Mg2CuSn (P21/m) | r2SCAN | Cu 3d partial density of states at the Fermi level per eV per Cu atom 0.067 | Sn 5s partial density of states at the Fermi level per eV per Sn atom 0.027 | Sn 5p partial density of states at the Fermi level per eV per Sn atom 0.53
Y8CO4N3 (R-3m) | r2SCAN | Y 4d partial density of states at the Fermi level per eV per Y atom 0.40 | C 2p partial density of states at the Fermi level per eV per C atom 0.073 | O 2p partial density of states at the Fermi level per eV per O atom 0.051 | N 2p partial density of states at the Fermi level per eV per N atom 0.048
Ag2 Co1 Sc8 (No. 8) | r2SCAN | Sc 3d partial density of states at the Fermi level per eV per Sc atom 0.73 | Co 3d partial density of states at the Fermi level per eV per Co atom 0.31 | Ag 4d partial density of states at the Fermi level per eV per Ag atom 0.055
Ag3 Ni3 O8 Pd1 (No. 12) | r²SCAN+U | Ag 4d partial density of states at the Fermi level per eV per Ag atom 0.10 | Ni 3d partial density of states at the Fermi level per eV per Ni atom 0.20 | Pd 4d partial density of states at the Fermi level per eV per Pd atom 0.032 | O 2p partial density of states at the Fermi level per eV per O atom 0.15